Calculated properties

| formula | case | method | Se–F nearest-neighbour bond length for charge +2 [angstrom] | distance of the Se atom from the lattice site, charge +2 [angstrom] | Se–F nearest-neighbour bond length for charge +1 [angstrom] | distance of the Se atom from the lattice site, charge +1 [angstrom] | Se–Mg nearest-neighbour bond length for charge 0 [angstrom] | distance of the Se atom from the lattice site, charge 0 [angstrom] |
|---|---|---|---|---|---|---|---|---|
| rutile magnesium difluoride | selenium substitutional on fluorine | DD-RSH-CAM | 1.92 | 1.54 | 2.49 | 0.68 | 2.36 | 0.13 |